With r2SCAN, we obtain for the (111) surface plane of tetragonal Zr2Pd3Cd intermetallic in P4mm a surface energy γ of 1.58 J m-2.
With r2SCAN, we obtain for the (221) surface plane of monoclinic N2 O3 Zr8 in C2/m a surface energy γ of 1.80 J m-2.
With r2SCAN, we obtain for the (310) surface plane of tetragonal MgZr2Be2 intermetallic in P4/mbm a surface energy γ of 1.87 J m-2.
Calculations on Zn(N3)2 in C2 with r2SCAN yield a calculated smallest direct band-gap energy Eg,dir of 4.00 eV.
With r²SCAN+rVV10, we obtain for the (301) surface plane of orthorhombic BaSrSb3 (barium strontium antimonide) in Pnna (remark: perhaps lowered by a distortion) a surface energy γ of 0.56 J m-2.
Calculations on tetragonal Mg2Rh intermetallic in I4/mmm with r²SCAN+rVV10 yield a magnetic moment of 0.00 μB per atom.
Calculations on the (01-14) surface plane of trigonal Ga1 Ge1 Sb1 in P-3m1 with r²SCAN+rVV10 yield a surface energy γ of 0.81 J m-2.
With r2SCAN, we obtain for a neutral Te vacancy in MgIn2Ge3Te2 in C2 a net moment change per monovacancy (ΔM_vac) of 0.00 μ_B.